r2SCAN+rVV10 with HSE06 band edges run on film of Ru(0001) on CdSnP2(110) (remark: this method failed a lab check: a barrier's change between two metals on one substrate) finished: barrier height ΦBn = 0.19 eV, barrier height ΦBp = 1.01 eV